Calculated properties

When the reaction O(surface) + H2S(g) → S(surface) + H2O(g) on initially bare α-Al2O3(1-102), after replacing 12.3 O per nm² by S (1.22 nm² cell) is calculated with (RPA+rSE)@PBEsol//r²SCAN+rVV10 (remark: not checked against measurements; a rebuilt layer, which a real surface needn't reach), the integral reaction energy at this coverage, averaged from zero coverage is 0.96 eV.

We ran r²SCAN+rVV10 on the reaction Br(g) → Br(surface) on silicon (111) surface, initially bare with a (2×2) adatom and rest-atom structure, with 11.7 × 10¹⁴ Br atoms/cm² adsorbed (periodic surface cell, 1.53 nm² in area) (remark: this method missed its lab check on metals; a rebuilt layer, which a real surface needn't reach; this coverage is unstable against its neighbours, or a lower structure was missed) and found that its integral reaction energy at this coverage, averaged from zero coverage is -2.97 eV.

We ran RPBE//r²SCAN+rVV10 on the reaction HCl(g) → HCl(surface, split or whole) on tetragonal SrTiO3(001) surface with TiO2 termination, bare to begin with, plus 9.9 adsorbed HCl per nm² (periodic surface cell, 1.21 nm² in area) (remark: not checked against measurements; a rebuilt layer, which a real surface needn't reach) and found that its integral reaction energy at this coverage, averaged from zero coverage is -0.79 eV and its mean energy change of the reaction on going from 7.4 nm⁻² to this coverage is -0.27 eV.

We ran HSE06//r²SCAN+rVV10 on the reaction 1/2 H2(g) → H(surface) on initially clean GaN(10-10) after adsorption of 12.2 H atoms per nm² (periodic surface cell, 0.99 nm² in area) (remark: not checked against measurements) and found that its integral reaction energy at this coverage, averaged from zero coverage is -0.94 eV and its mean energy change of the reaction on going from 8.1 nm⁻² to this coverage is -0.88 eV.

When the reaction H(surface) + 1/2 Br2(g) → Br(surface) + 1/2 H2(g) on partially Br-substituted Ge(111):H (one H per top Ge atom, 2.4 H nm⁻² exchanged for Br) (periodic surface cell, 1.25 nm² in area) is calculated with RPBE//r²SCAN+rVV10 (remark: r2SCAN+rVV10 missed its lab check on metals), the integral reaction energy at this coverage, averaged from zero coverage is -1.18 eV.

We ran (RPA+rSE)@PBEsol//r²SCAN+rVV10 on the reaction HF(g) → HF(surface, split or whole) on rearranged bare monoclinic ZrO2(001) after adsorption of 16.8 HF/nm² (periodic surface cell, 1.07 nm² in area) (remark: not checked against measurements; a rebuilt layer, which a real surface needn't reach; rSE may overbind here) and found that its integral reaction energy at this coverage, averaged from zero coverage is -1.51 eV.

We ran r²SCAN+rVV10 on the reaction HCl(g) → Cl(surface) + 1/2 H2(g) on initially unpassivated 4H-SiC(11-20) with 18.6 nm⁻² adsorbed Cl (periodic surface cell, 1.07 nm² in area) (remark: this method missed its lab check on metals; a rebuilt layer, which a real surface needn't reach) and found that its integral reaction energy at this coverage, averaged from zero coverage is -0.62 eV.

When the reaction 1/2 Br2(g) → Br(surface) on initially bare Si0.5Ge0.5(100), with buckled dimers (p(2×2)), after adsorbing 9.8 Br per nm² (1.23 nm² cell) is calculated with RPA@PBEsol//r²SCAN+rVV10 (remark: r2SCAN+rVV10 missed its lab check on metals; a rebuilt layer, which a real surface needn't reach; one random arrangement of the alloy), the integral reaction energy at this coverage, averaged from zero coverage is -1.67 eV.